First-principles data

platinum dialuminide (Fm-3m), solute Ir atoms, element-rich limits at μ<sub>i</sub> = μ<sub>i</sub>(pure element) or where a vacancy formation energy reaches zero, other compounds neglected by optB86b-vdW on r2SCAN geometries (remark: the same calculation in r2SCAN missed its lab check) -> equilibrium activation energy for diffusion by the Al vacancy mechanism, relative to its most stable site (Pt-rich limit) 2.08 eV, activation energy for Al-vacancy-mediated diffusion at equilibrium under Al-rich conditions, referenced to the most stable site 7.27 eV
niobium trialuminide (I4/mmm), solute Au atoms, element-rich limits at μ<sub>i</sub> = μ<sub>i</sub>(pure element) or where a vacancy formation energy reaches zero, other compounds neglected by RPBE on r2SCAN geometries (remark: the same calculation in r2SCAN missed its lab check) -> equilibrium activation energy for diffusion by the Al vacancy mechanism, relative to its most stable site (Nb-rich limit) 3.12 eV, activation energy for Al-vacancy-mediated diffusion at equilibrium under Al-rich conditions, referenced to the most stable site 3.75 eV
Al1 Os1 (Pm-3m), solute Re atoms, element-rich limits at μ<sub>i</sub> = μ<sub>i</sub>(pure element) or where a vacancy formation energy reaches zero, other compounds neglected by r2SCAN (remark: this method missed its lab check) -> equilibrium activation energy for diffusion by the Al vacancy mechanism, relative to its most stable site (Os-rich limit) 7.58 eV, activation energy for Al-vacancy-mediated diffusion at equilibrium under Al-rich conditions, referenced to the most stable site 9.40 eV